Computed values

compound, symmetry, system, method, remark, result
Sc on Mo's site in free-standing monolayer 2H-MoS2, -, -, rev-vdW-DF2, "a lower bound, as the guest's own compounds aren't counted; not checked against measurements", "formation energy E_f of the neutral defect in the Mo-rich limit, relative to hcp Sc 0.53 eV; formation energy E_f of the neutral defect in the S-rich limit, relative to hcp Sc -2.15 eV"
Se vacancy near the interface of amorphous HfO2 on monolayer WSe2, -, "1.6 Å into the monolayer WSe2 from interface 1, at a site bonded to 3 W", HSE06+D3(BJ), one site in one model; this method missed its lab check, vertical level above valence band of monolayer WSe2 (charge 0 to -1) 1.35 eV; energy gained by relaxing the defect in charge state -1 from the geometry of charge state 0 0.23 eV; vertical level above valence band of monolayer WSe2 (charge -1 to 0) 0.90 eV; energy gained by relaxing the defect in charge state 0 from the geometry of charge state -1 0.22 eV; mass-weighted displacement ΔQ between charge states 0 and -1 3.0 amu^½ Å
amorphous Ta₂O₅ with 4.7 OH/nm², -, "reaction O-H* + O-Hf(NMe2)3* → (O)2Hf(NMe2)2* + HNMe2 (later ligand exchange; following O-H* + Hf(NMe2)4 → O-Hf(NMe2)3* + HNMe2; the grafted Hf is bonded to one O and one OH of the surface), 1.27 nm² cell", transition-state theory on HSE06-D3(BJ)//r2SCAN+rVV10, r2SCAN+rVV10 missed its lab check on barriers; one patch of a glass that a learned potential made; the products lie above the transition state, "lg(k/s⁻¹), path start → TS, at 100 °C 4.3; lg(k/s⁻¹), path start → TS, at 200 °C 6.1; lg(k/s⁻¹), path start → TS, at 300 °C 7.3; lg(k/s⁻¹), path start → TS, at 400 °C 8.1"
amorphous In-Ga-Zn-O (In:Ga:Zn = 3:1:2), -, "H atom (of a hydroxyl; nearest O at 0.999 and 1.64 Å; its O has In at 2.21 Å (which has 6 O), In at 2.21 Å (5 O), In at 2.21 Å (6 O)) at interstitial H (charge +1; as a hydroxyl; nearest metals Ga at 2.4 Å, In at 2.6 Å, In at 2.6 Å, Zn at 2.7 Å and In at 2.8 Å)", r²SCAN, "such values missed their lab check, which had only other elements; a learned potential made the glass", nuclear quadrupole coupling constant C_Q of ²H 0.193 MHz; η (EFG) 0.06
CH3CHC(O)CHCCHCHCH adsorbed on Ru(0001), -, -, rev-vdW-DF2, this method missed its lab check, "formation energy taking CH₄(g), H₂O(g) and H₂(g) as reference states 5.91 eV"
"NH₂/NH₃-terminated GaN(0001) (3:1 ratio, all surface Ga atoms capped)", -, "band of the N-H stretch of hydrogen-bonded NH2 bonded to Ga (3 modes per cell), 1.0 nm² cell", r2SCAN+rVV10, the slab has an unscreened polarization field, mean length of the bonds involved in the stretch 1.025 Å; Cartesian interatomic force constant along the bond 36.9 eV/Å²; fraction of the band's vibrational character from the assigned motion 75 %; H-bond contact distance between H and N 2.08 Å
gaseous Fe(C4H6), -, name: (butadiene)iron, ωB97M-V//ωB97X-D3(BJ), spin-contaminated, ΔE for cation relaxation from the neutral equilibrium structure -0.51 eV
Hf₀.₅Zr₀.₅O₂ (Pca2₁) doped with Ce at 6.25% of the cation sublattice, -, "(111) film at +3% biaxial strain, one quasi-random Hf15Zr15Ce2O64 cell, uniform polarization reversal with the polar and spacer layers swapping roles", GGA-PBEsol, the same calculation in r2SCAN+rVV10 missed its lab check; real films switch at far lower fields, forward intrinsic coercive field (maximum-slope estimate from the switching path) 11.9 MV/cm; backward intrinsic coercive field (maximum-slope estimate from the switching path) 11.4 MV/cm
Si_Co substitutional defect at the Σ11 (113) symmetric [11̄0]-tilt grain boundary in fluorite CoSi₂, -, one antisite atom per 0.94 nm², GGA-PBEsol, not checked against measurements; the fracture surfaces are metastable, "Rice-Wang change in reversible work of separation per antisite atom (negative if embrittling), with no redistribution of the antisite atom after cleavage -1.04 eV"
"CH2 adsorbed on Si(100)-(2×1), with one Cl on each dimer atom", -, "coverage 0.85 per nm², reacted: its C on 2 Si, inserted into a surface bond, and in the surface 1 Si-Si bond opened", ωB97M-V//r2SCAN+rVV10, not checked against measurements; other products may be lower, adsorption energy of the reacted state relative to the gas-phase molecule (negative if exothermic) -5.16 eV
amorphous In-Ga-Zn-O (In:Ga:Zn = 2:1:1), -, "O atom (bonded to 1 In and 2 Ga; 3.42 Å from the defect) at interstitial H (charge -1; as H on metal; nearest metals Zn at 1.6 Å, Zn at 1.7 Å, In at 2.6 Å, Ga at 2.9 Å and Zn at 3.2 Å)", LAK on r2SCAN geometries, such values missed their lab check; a learned potential made the glass; usually not the lowest form at this charge; includes a lasting rearrangement of the glass, ¹⁷O QCC (C_Q) 4.77 MHz
gaseous GeCl(OH)2⁺, -, "singlet, cation of: chlorodihydroxogermanium", ωB97X-D3(BJ), -, Ge Hirshfeld charge 0.86 e; Cl Hirshfeld charge 0.11 e; charge on each hydroxyl ligand (Hirshfeld) 0.02 e
"clean Si(001)-2×1, strained by −1.5% in its plane", -, "reaction P (second layer) + Si (top layer) → P (top layer) + Si (second layer) (direct exchange between the top two layers; the two bonded atoms swap places directly, with no adatom or vacancy to help), 2.29 nm² cell", r2SCAN+rVV10, its electronic state is in doubt, ZPE correction to E_a -0.04 eV
intermediate formed when Al(CH₃)₂Cl undergoes gas-phase ligand exchange with BH₃ to yield AlH(CH₃)₂ and BH₂Cl, -, "singlet, with both the old and the new bonds", PBE0-D3(BJ)//ωB97X-D3(BJ), not checked against measurements, enthalpy relative to the separated reactants at 298 K -96.3 kJ mol⁻¹
amorphous In-Ga oxide (In:Ga = 1:5), -, "O atom (bonded to 3 Ga; 3.17 Å from the defect) at interstitial H (charge +1; as a hydroxyl; nearest metals In at 2.4 Å, Ga at 2.5 Å, In at 2.6 Å, Ga at 3.0 Å and Ga at 3.4 Å)", r²SCAN, "not checked against measurements; a learned potential made the glass; without the cell's charged background, about 0.2 eV higher per unit of positive charge; with the core hole its sign may differ", "initial-state oxygen 1s core-electron binding energy minus its mean value in the film without defects 0.06 eV; initial-state contribution to the O 1s binding energy shift, referenced to the same atom with no defect present 0.00 eV"
α-stannous oxide, P4/nmm, "Au at an interstitial site (Auᵢ), in the growth that favours it most, with chemical potentials relative to the elements of -0.32 eV for Au", r2SCAN+rVV10 with HSE06 band edges, an unsure finite-size correction; a lower state may be missing; not checked against measurements, "formation energy (charge +1, Fermi level at VBM) 2.19 eV; defect formation energy E^f for a mid-gap Fermi level 2.33 eV"